DFT results

[PBEsol ΔSCF on r²SCAN+rVV10 geometries] amorphous SiO2 with 4.1 OH groups/nm², C atom (in a molecule with no bond to the surface; bonded to 3 H and C; one of 2 alike) of intact adsorbed iPrOH, adsorbed at an areal density of 0.69/nm² (remark: not checked against measurements; one small patch, and a learned potential made the glass; the surface is metastable, as it has a lower form): core-level C 1s binding-energy shift (relative to C bonded to 3 H and C in gaseous iPrOH) = -0.68 eV
[r²SCAN ΔSCF] IGZO (InGaZnO4) (P2/m), F_i–F_i pair, Ga and Zn ordered in rows, charge -2, on the O site with 2 Ga at 1.90 Å and 2 Zn at 1.99 to 2.34 Å, atom: O with 1 Ga at 1.81 Å and 2 Zn at 1.97 to 2.00 Å, part of the defect (remark: such values missed their lab check): O 1s XPS chemical shift vs. the mean of all oxygen sites in the defect-free crystal = -1.96 eV, initial-state contribution to the O 1s core-level shift relative to the average over O sites in the perfect crystal = -2.10 eV, final-state contribution to the O 1s core-level shift relative to the average over O sites in the perfect crystal = 0.14 eV
[PBE0-D3(BJ)//ωB97X-D3(BJ)] the gas-phase dissociative ionization e⁻ + Al(CF3) → Al⁺ + CF3 + 2 e⁻ (remark: not checked against measurements): thermochemical threshold E_th(0 K) = 8.94 eV
[r²SCAN+rVV10] amorphous SiOCN containing 11 atomic percent hydrogen (modeled as Si40O40N18C10H14), one triplet O2 molecule (remark: not checked against measurements; the glass is a bond-switching model; the search can miss sites where the gas takes an electron or reacts; in some cells the barrier is only a lower bound for its path): activation energy for permeation, from the gas phase to the top of the easiest path through the glass (median of 5 cells) = 0.46 eV, ZPE-corrected E_a for permeation (energy maximum on the lowest-barrier route through the amorphous solid, relative to the free gaseous permeant, median of 5 cells) = 0.50 eV, 5-cell median of the bottleneck energy on the easiest diffusion path through the glass, relative to the most stable site = 0.79 eV, ZPE-corrected E_a for diffusion (energy maximum on the lowest-barrier route through the amorphous solid, relative to the deepest site, median of 5 cells) = 0.81 eV
[hybrid DFT (HSE06)] monoclinic HfO2 (P21/c), Mo on Hf's site, net spin 2 μB at charge 0 and 3 μB at charge -1: acceptor ionization energy (-1/0) = 3.98 eV, transition level ε(-1/0) measured down from the CBM = 1.74 eV
[transition-state theory with Eckart tunneling on ωB97M-V//ωB97X-D3(BJ)] gas-phase reaction CH3CH2OH + SiF(OSiH3)3 → HF + Si(OSiH3)3(OCH2CH3), second reactant: a molecular model of a fluoride; surface modeled: silica (remark: not checked against measurements): log₁₀[k_∞(100 °C)/(cm³ molec⁻¹ s⁻¹)] = -27.0, log₁₀[k_∞(200 °C)/(cm³ molec⁻¹ s⁻¹)] = -24.7, log₁₀[k_∞(300 °C)/(cm³ molec⁻¹ s⁻¹)] = -23.2, log₁₀[k_∞(400 °C)/(cm³ molec⁻¹ s⁻¹)] = -22.1
[ωB97M-V/SMD//B3LYP-D4] third transition state in the aqueous cleavage of the Si-Si bond of Si(OSiH3)2(SiH3)-SiH3 (a cluster model of silicon under its native oxide) by HF2⁻, 3 further explicit waters, etchant at 1 mol/L, associative path; at this point: 2 H transfers: intrinsic atomic orbital (IAO) charge on the Si center = 1.57 e, IAO charge on the leaving Si = -0.17 e
[HSE06 at r²SCAN's lattice] silicon-I, Au_Si–C_Si pair, charge +1, Cs but nearly C3v symmetry, local vibrational mode: the 2nd highest of 2: harmonic vibrational frequency (64-site supercell, single k-point) = 609 cm^-1